formula & system & method & remark & lower limit of log10 of the uptake rate on Ru(0001) over that on Si2N2O (150 °C) & lower limit of log10 of the uptake rate on Ru(0001) over that on Si2N2O (250 °C) & lower limit of log10 of the uptake rate on Ru(0001) over that on Si2N2O (350 °C) & upper limit of log10 of the uptake rate on Ru(0001) over that on Si2N2O (150 °C) & upper limit of log10 of the uptake rate on Ru(0001) over that on Si2N2O (250 °C) & upper limit of log10 of the uptake rate on Ru(0001) over that on Si2N2O (350 °C) \\
\hline
bare Ru(0001) versus amorphous Si2N2O with 1.7 NH2, 3.4 OH and 3.4 NH per nm² & initial uptake of tricarbonyl(trimethylenemethane)ruthenium after the inhibitor aniline (100 Pa; a layer with a one-molecule gap in each cell wherever it stays), at 10 Pa precursor & transition-state theory on r²SCAN+rVV10 (no better than guessing on published processes) & this method missed its lab check on sticking probabilities; first steps on ideal surfaces, not a film's selectivity; one patch of a glass that a learned potential made; the limits are for a further step that takes 1 s or no time; the slab has a lower form; this approach missed its lab check on selectivity; uptake on Ru(0001) may be too high & 9.1 & 8.3 & 7.7 & 12.5 & 13.6 & 12.3 \\